Simulation summary

single W adatom on a pseudomorphic Ru monolayer on W(110); DFT-PBEsol (remark: the clean slab's structure differs between functionals; the added element's arrangement is assumed); shortest distance to an Ru atom at the transition state of the lowest-barrier hop 2.35 angstrom; height above the topmost atom of the clean surface at the saddle point of the lowest-barrier hop 1.03 angstrom; q<sub>Bader</sub>(TS), lowest-barrier hop 0.42 e; absolute Hirshfeld spin moment of the adatom at the saddle point of the easiest hop 0.00 μB
a single Pd adatom at an A step (with a square microfacet) of Ru(0001); DFT-PBEsol; nearest-neighbor Ru distance at the step foot 2.60 angstrom; Bader atomic charge at the step foot -0.21 e; absolute Hirshfeld spin moment at the foot of the step 0.00 μB